With optB88-vdW, we obtain for HfTaSnS6 (P3m1, #156) a density of states within about 0.4 eV of the Fermi energy of 0.243 states/eV per atom.
Calculations on Nd2Cu2Cd (Cmmm, #65) with PBEsol+SOC yield a net magnetization of 1.46 μB per atom.
Calculations on the ScTa2Ga4 (101) surface (I4/mmm, #139) (8.4 Å thick layer) with PBEsol yield a density of states within about 0.2 eV of the Fermi energy of 0.710 states/eV per atom.
With r2SCAN, we obtain for CdFe2O4 (I41/amd, #141) a lattice constant a of 6.120 Å and a lattice parameter c of 8.820 Å.
With PET-OMat-S (machine-learned potential), we obtain for AuCu2Sn3 (R-3) a minimum optical phonon frequency ω_min at the Γ point (imaginary modes negative) of 56.92 1/cm.
With LDA, we obtain for Sb2SSeTe (C2/m, #12) a formation energy per atom of -0.24 eV/atom.
With r2SCAN, we obtain for a neutral B interstitial defect (B_{i}) in CaMg8Rh4 (C2/m, #12) (supercell of 26 atoms) a density of states within about 0.4 eV of the Fermi energy of 0.421 states/eV per atom.
Calculations on Cd6Se4TeS (C222, #21) with r2SCAN yield an atomic volume of 29.3 A^3/atom.
Calculations on a neutral Nb vacancy (3-fold site) in Zr2Nb2C3 (R3m) (28-atom cell, from the pure elements) with PBEsol yield a formation enthalpy of 3.82 eV.
Calculations on P replacing S (PS) in ZrS (P4/nmm, #129) (1/16 substitution) with r2SCAN+rVV10 yield a ΔE_sub of 0.58 eV.
With rVV10, we obtain for a sheet of N2S3Cl2 (P21) (3 layers) an energy of cleavage of 0.37 J/m².
With PBEsol, we obtain for the (110) surface of Ag2Cu7 (Immm) (8.4 Å film) a surface formation energy of 1.41 J/m².
With PBEsol+D3(BJ), we obtain for the Cd4ZnS5 (010) surface (Imm2, #44) (10.2 Å thick layer) (remark: doubtful: it includes the strain energy of another functional's geometry) a surface formation energy of 0.74 J/m².
With HSE06, we obtain for As replacing Si (As_{Si}) (site 1 of 5) in VMo4Si10 (I4/mmm, #139) (doped with 10% arsenic) a density of states within about 0.4 eV of the Fermi energy of 0.089 states/eV per atom.
With SevenNet-0 (machine-learned potential), we obtain for Ba6Sc3AlO12 (Amm2, #38) an atomic volume of 16.7 A^3/atom.
Calculations on the neutral La vacancy (VLa) (site 2 of 2) in CaLa2Se4 (P2/m, #10) (pure-element reservoirs, 28-atom supercell) with optPBE-vdW (remark: doubtful: it includes the strain energy of another functional's geometry) yield a formation enthalpy of 8.23 eV.